| formula | space group | case | theory | DOS near EF (about ±0.4 eV) [states/eV per atom] |
|---|---|---|---|---|
| Ir2Cu3Al5 | C2/m | substitutional Ag impurity at the Cu site (10-fold site), 1 out of 12 | mBEEF | 0.312 |
| YRuIrSi2 | I-4m2 | - | DFT-r2SCAN | 0.325 |